| Compound | Space group | System | Theory | Remark | Result |
|---|---|---|---|---|---|
| a-HfO$_{2}$/a-Al$_{2}$O$_{3}$ stack | - | O atom (bonded to 3 Hf at 2.05 to 2.14 Å; 5.1 Å from the defect's centre; 5.8 Å into the amorphous HfO2 from the other interface) at an O vacancy (charge 0; 5.1 Å into the amorphous HfO2 from the interface) in a stack | r2SCAN ΔSCF on HSE06 geometries | atoms' shifts narrowly missed their lab check; one small model of the interface | core-level O 1s binding-energy shift (relative to the same atom without the defect) -0.04 eV |
| amorphous multicomponent oxide with In, Ga and Zn cations in a mole ratio of 1:2:1 | - | O atom (neighbours Ga at 1.84 Å (which has 4 O), Ga at 1.90 Å (5 O), In at 2.39 Å (5 O)), defect-free, quenched sample 6 | LAK ΔSCF on r2SCAN geometries | not checked against measurements; a learned potential made the glass | core-level O 1s binding-energy shift (relative to its element's mean in the defect-free film) -0.17 eV |
| non-crystalline In-Zn oxide of metal composition In:Zn = 1:3 | - | O atom (neighbours Zn at 1.91 Å (which has 4 O), Zn at 1.98 Å (4 O), Zn at 2.01 Å (4 O), Zn at 2.20 Å (4 O); 2.67 Å from the defect) at interstitial H (charge -1; as H on metal; nearest metals Zn at 1.6 Å, Zn at 2.4 Å, Zn at 2.4 Å, Zn at 2.7 Å and Zn at 3.2 Å) | r2SCAN ΔSCF | not checked against measurements; a learned potential made the glass; usually not the lowest form at this charge; includes a lasting rearrangement of the glass; without the cell's charged background, about 0.2 eV higher per unit of positive charge | core-level O 1s binding-energy shift (relative to its element's mean in the defect-free film) -0.21 eV |
| HfO$_{2}$ on (001) silicon | - | O atom (bonded to 1 H at 0.97 Å, 1 Si at 1.76 Å and 1 Hf at 2.22 Å; bonded to the added H; 0.8 Å into the amorphous HfO2 from the interface) at an O vacancy with added H (charge +3; 0.5 Å into the amorphous HfO2 from the interface) in a stack | r2SCAN ΔSCF on HSE06 geometries | atoms' shifts narrowly missed their lab check; one small model of the interface; includes a wider rearrangement of the stack; atoms move off their sites; the passivant doesn't stay bonded at the defect | core-level O 1s binding-energy shift (relative to the mean line inside the amorphous HfO2 without the defect) 3.22 eV |
| non-crystalline Ga-Zn oxide of metal composition Ga:Zn = 2:1 | - | O atom (neighbours Ga at 1.83 Å (which has 4 O), Ga at 1.87 Å (4 O), Zn at 2.00 Å (4 O)), defect-free, quenched sample 5 | r2SCAN ΔSCF | not checked against measurements; a learned potential made the glass | core-level O 1s binding-energy shift (relative to its element's mean in the defect-free film) 0.16 eV |
| hexagonal La$_{2}$O$_{3}$ | - | Si–Si complex (Si$_{La}$–Si$_{La}$), charge 0, atom: O with 1 Si at 1.64 Å and 3 La at 2.51 to 3.27 Å, 1.6 Å from the defect | PBEsol ΔSCF on r2SCAN geometries | such values missed their lab check | core-level O 1s binding-energy shift (relative to the same site in the perfect crystal) 0.69 eV; core-level O 1s binding-energy shift (relative to the mean over O's sites in the perfect crystal) 0.82 eV |
| monoclinic ZrO2 | P21/c | Ti on Zr's site next to Y on Zr's site, charge -1, atom: O with 1 Ti at 1.82 Å, 1 Zr at 2.18 Å and 1 Y at 2.26 Å, 1.8 Å from the defect | PBEsol ΔSCF on r2SCAN geometries | such values missed their lab check | core-level O 1s binding-energy shift (relative to the same site in the perfect crystal) -0.13 eV; core-level O 1s binding-energy shift (relative to the mean over O's sites in the perfect crystal) -0.35 eV |
| a-Al$_{2}$O$_{3}$/a-InGa$_{3}$Zn$_{2}$O$_{8}$ stack | - | O atom (bonded to 1 Ga at 1.82 Å, 1 Zn at 1.98 Å and 1 In at 2.08 Å; 1.6 Å from the defect's centre; 3.0 Å into the amorphous InGa3Zn2O8 from the interface) at interstitial H (charge +1; 1.6 Å into the amorphous InGa3Zn2O8 from the interface) in a stack | r2SCAN ΔSCF on HSE06 geometries | atoms' shifts narrowly missed their lab check; one small model of the interface | core-level O 1s binding-energy shift (relative to the mean line inside the amorphous InGa3Zn2O8 without the defect) 0.39 eV |
| amorphous multicomponent oxide with In, Ga and Zn cations in a mole ratio of 4:1:1 | - | O atom (neighbours In at 2.12 Å (which has 6 O), In at 2.15 Å (4 O), In at 2.22 Å (6 O), In at 2.33 Å (5 O); 2.38 Å from the defect) at an O vacancy (charge 0; the missing O was bonded to 4 In; nearest metals In at 1.6 Å, In at 1.9 Å, In at 2.0 Å, In at 2.7 Å and In at 3.6 Å) | r2SCAN ΔSCF | not checked against measurements; a learned potential made the glass | core-level O 1s binding-energy shift (relative to its element's mean in the defect-free film) -0.06 eV |
| amorphous multicomponent oxide with In, Ga and Zn cations in a mole ratio of 1:3:2 | - | O atom (of a hydroxyl; neighbours Zn at 1.91 Å (which has 4 O), Zn at 2.01 Å (4 O), Zn at 2.09 Å (5 O); H at 0.993 Å; 0.99 Å from the defect) at interstitial H (charge +1; as a hydroxyl; nearest metals Ga at 2.3 Å, Zn at 2.4 Å, Zn at 2.4 Å, Ga at 2.7 Å and Zn at 2.7 Å) | r2SCAN ΔSCF | a learned potential made the glass; without the cell's charged background, about 0.2 eV higher per unit of positive charge | core-level O 1s binding-energy shift (relative to its element's mean in the defect-free film) 0.58 eV |
| amorphous multicomponent oxide with In, Ga and Zn cations in a mole ratio of 2:1:2 | - | O atom (neighbours Ga at 1.81 Å (which has 4 O), Zn at 2.06 Å (3 O), In at 2.44 Å (6 O), In at 2.44 Å (6 O); 3.13 Å from the defect) at an O vacancy with one H 2.1 Å away (charge -1; as H on metal; the missing O was bonded to 3 In and 1 Zn; the metals nearest to the vacant site are Zn at 1.7 Å, In at 1.7 Å, In at 2.1 Å, In at 2.6 Å and Zn at 3.6 Å) | HSE06 ΔSCF on r2SCAN geometries | not checked against measurements; a learned potential made the glass; it may ionize in a larger cell; metals trap two of the electrons, and in HSE06 such forms are almost never as stable as charge +1; without the cell's charged background, about 0.2 eV higher per unit of positive charge | core-level O 1s binding-energy shift (relative to its element's mean in the defect-free film) 0.11 eV |
| amorphous multicomponent oxide with In, Ga and Zn cations in a mole ratio of 3:2:1 | - | O atom (neighbours Ga at 1.87 Å (which has 4 O), Zn at 1.91 Å (3 O), In at 2.18 Å (5 O), In at 2.48 Å (6 O); 2.47 Å from the defect) at an O vacancy (charge +2; the missing O was bonded to 2 In, 1 Ga and 1 Zn; nearest metals In at 2.3 Å, In at 2.3 Å, Ga at 2.3 Å, Zn at 2.4 Å and Ga at 3.6 Å) | HSE06 ΔSCF on r2SCAN geometries | not checked against measurements; a learned potential made the glass; includes a lasting rearrangement of the glass; without the cell's charged background, about 0.2 eV higher per unit of positive charge | core-level O 1s binding-energy shift (relative to its element's mean in the defect-free film) 1.50 eV |
| orthorhombic-phase (100) Hf$_{0.5}$Zr$_{0.5}$O$_{2}$ on top of a-SiO$_{2}$ | - | O atom (bonded to 2 Hf at 2.01 to 2.28 Å and 1 Zr at 2.09 Å; 3.2 Å from the defect's centre; 2.9 Å into the orthorhombic Hf0.5Zr0.5O2 from the interface) at an O vacancy (charge -2; 4.5 Å into the orthorhombic Hf0.5Zr0.5O2 from the interface) in a stack | PBEsol ΔSCF on HSE06 geometries | atoms' shifts narrowly missed their lab check; one small model of the interface; the alloy is an ordered stand-in | core-level O 1s binding-energy shift (relative to the same atom without the defect) -0.24 eV; initial-state part of the O 1s shift (relative to the same atom without the defect) -0.13 eV; final-state (screening) part of the O 1s shift (relative to the same atom without the defect) -0.11 eV |
| rhombohedral LaAlO3 | R-3c | Hf on Al's site next to N on O's site, charge 0, atom: O with 1 Al at 1.84 Å, 1 Hf at 2.04 Å and 4 La at 2.47 to 3.05 Å, 2.0 Å from the defect | PBEsol ΔSCF on r2SCAN geometries | such values missed their lab check | core-level O 1s binding-energy shift (relative to the perfect crystal) 0.16 eV |
| a-Al$_{2}$O$_{3}$/a-InGaZnO$_{4}$ stack | - | O atom (bonded to 1 Ga at 1.89 Å, 2 Zn at 2.05 to 2.06 Å and 1 In at 2.29 Å; 2.5 Å from the defect's centre; 5.7 Å into the amorphous InGaZnO4 from the other interface) at an O vacancy (charge 0; 6.4 Å into the amorphous InGaZnO4 from the interface) in a stack | HSE06 ΔSCF | atoms' shifts narrowly missed their lab check; one small model of the interface | core-level O 1s binding-energy shift (relative to the same atom without the defect) 0.22 eV |
| amorphous Si$_{3}$N$_{4}$ slab terminated by NH$_{2}$ (4.3 nm⁻²) and NH (4.3 nm⁻²) | - | O atom (in a molecule with no bond to the surface; bonded to H and C; donating an H bond to O) of intact adsorbed hexafluoroacetylacetone (enol), coverage 0.86 per nm² | r2SCAN ΔSCF on r2SCAN+rVV10 geometries | not checked against measurements; one small patch, and a learned potential made the glass; the surface is metastable, as it has a lower form; at best metastable, as a reacted form is lower; less sure, as electrons probably drifted into a level that the hole pulls down; a charge-transfer final state, so the main line may lie higher | core-level O 1s binding-energy shift (relative to O bonded to H and C in gaseous Hhfac) -2.31 eV; final-state (screening) part of the O 1s shift (relative to O bonded to H and C in gaseous Hhfac) -1.83 eV |
| non-crystalline In-Ga oxide of metal composition In:Ga = 1:1 | - | O atom (neighbours Ga at 1.88 Å (which has 4 O), In at 2.10 Å (6 O), In at 2.13 Å (4 O); 3.15 Å from the defect) at an O vacancy holding one H (charge -1; as H on metal; the missing O was bonded to 2 In and 2 Ga; nearest metals Ga at 2.3 Å, In at 2.3 Å, Ga at 2.5 Å, In at 2.7 Å and Ga at 2.8 Å) | HSE06 ΔSCF on r2SCAN geometries | not checked against measurements; a learned potential made the glass; it may ionize in a larger cell; metals trap two of the electrons, and in HSE06 such forms are almost never as stable as charge +1; without the cell's charged background, about 0.2 eV higher per unit of positive charge | core-level O 1s binding-energy shift (relative to its element's mean in the defect-free film) -0.91 eV |
| amorphous In-Zn oxide (In:Zn = 1:2) | - | O atom (neighbours Zn at 1.91 Å (which has 4 O), Zn at 1.98 Å (5 O), In at 2.06 Å (3 O); 1.89 Å from the defect) at an O vacancy with one H 4.2 Å away (charge -1; as H on metal; the missing O was bonded to 2 In and 2 Zn; the metals nearest to the vacant site are In at 1.6 Å, Zn at 2.0 Å, Zn at 2.5 Å, In at 3.1 Å and Zn at 3.3 Å) | HSE06 ΔSCF on r2SCAN geometries | not checked against measurements; a learned potential made the glass; it may ionize in a larger cell; metals trap two of the electrons, and in HSE06 such forms are almost never as stable as charge +1; without the cell's charged background, about 0.2 eV higher per unit of positive charge | core-level O 1s binding-energy shift (relative to its element's mean in the defect-free film) -1.08 eV |
| α-cristobalite SiO$_{2}$(101) surface with 4.9 single silanol groups per nm² | - | O atom (in C3H8O2V; bonded to C and V; accepting an H bond from O) of the adsorbed product of the step O-VO(OiPr)2* → O-VHO(OiPr)* + Me2C=O (earlier: VO(OiPr)3 binds at O-H and loses OiPr as iPrOH), coverage 0.61 per nm² | r2SCAN ΔSCF on r2SCAN+rVV10 geometries | not checked against measurements; the product may have lower forms | core-level O 1s binding-energy shift (relative to O bonded to C and V in gaseous VO(OiPr)3) 0.91 eV; initial-state part of the O 1s shift (relative to O bonded to C and V in gaseous VO(OiPr)3) 1.48 eV; final-state (screening) part of the O 1s shift (relative to O bonded to C and V in gaseous VO(OiPr)3) -0.57 eV |
| nitrided SiO$_{2}$/4H-SiC(11$\bar{2}$0) | - | O atom (bonded to 1 C at 1.41 Å and 1 Si at 1.64 Å with an angle of 133°; bonded to the added C; 0.3 Å into the amorphous SiO2 from the interface) at C on Si's site (charge 0; 0.9 Å into the 4H-SiC from the interface) in a stack | PBEsol ΔSCF on HSE06 geometries | atoms' shifts narrowly missed their lab check; one small model of the interface | core-level O 1s binding-energy shift (relative to the same atom without the defect) 0.21 eV; initial-state part of the O 1s shift (relative to the same atom without the defect) 0.41 eV; final-state (screening) part of the O 1s shift (relative to the same atom without the defect) -0.20 eV |
| amorphous multicomponent oxide with In, Ga and Zn cations in a mole ratio of 5:1:3 | - | O atom (neighbours Ga at 2.00 Å (which has 6 O), In at 2.14 Å (6 O), In at 2.19 Å (6 O), In at 2.25 Å (5 O)), defect-free, quenched sample 6 | LAK ΔSCF on r2SCAN geometries | not checked against measurements; a learned potential made the glass | core-level O 1s binding-energy shift (relative to its element's mean in the defect-free film) 0.04 eV |
| α-Al$_{2}$O$_{3}$ | R$\bar{3}$c | Hf–Ca complex (Hf$_{Al}$–Ca$_{Al}$), charge 0, atom: O with 2 Al at 1.84 to 1.86 Å, 1 Hf at 2.06 Å and 1 Ca at 2.36 Å, 2.1 Å from the defect | PBEsol ΔSCF on r2SCAN geometries | such values missed their lab check | core-level O 1s binding-energy shift (relative to the perfect crystal) -0.38 eV |
| HfO$_{2}$ (monoclinic, (001) orientation) on SiO$_{2}$ (amorphous) | - | O atom (bonded to 2 Si at 1.62 to 1.65 Å with an angle of 119°; 5.2 Å from the defect's centre; 1.2 Å into the amorphous SiO2 from the interface) at an O vacancy (charge -2; 2.5 Å into the monoclinic HfO2 from the interface) in a stack | r2SCAN ΔSCF on HSE06 geometries | atoms' shifts narrowly missed their lab check; one small model of the interface | core-level O 1s binding-energy shift (relative to the same atom without the defect) -0.45 eV |
| TiN(001)/a-Ta$_{2}$O$_{5}$/TiN(001) stack with 5.2 extra O atoms per nm² | - | O atom (bonded to 1 H at 0.97 Å, 1 Ti at 2.06 Å and 1 Ta at 2.13 Å; bonded to the added H; 2.0 Å into the amorphous Ta2O5 from the electrode's outer plane) at interstitial H (2.4 Å into the amorphous Ta2O5 from the electrode's outer plane) in a stack | PBEsol ΔSCF on r2SCAN geometries | atoms' shifts narrowly missed their lab check; one small model of the interface; the shift's zero is unsure by a few tenths of an eV | core-level O 1s binding-energy shift (relative to the mean line 3 to 5.5 Å from the metal in the amorphous Ta2O5 without the defect) 1.09 eV; initial-state part of the O 1s shift (relative to the mean line 3 to 5.5 Å from the metal in the amorphous Ta2O5 without the defect) 0.54 eV; final-state (screening) part of the O 1s shift (relative to the mean line 3 to 5.5 Å from the metal in the amorphous Ta2O5 without the defect) 0.55 eV |